Calculated properties

crystal  case  method  angle between the newly bound group and the leaving group at the reaction center [°]
intermediate (IM) on the aqueous-phase pathway for Mo–O bond breaking by NH3 in the MoO2(OH)-OMoO2OH cluster model of MoO3  3 further explicit waters, etchant at 1 mol/L, a path on which the metal first binds the new group; at this point: with the bond whole and a new group other than water on the metal  B3LYP-D4/C-PCM  157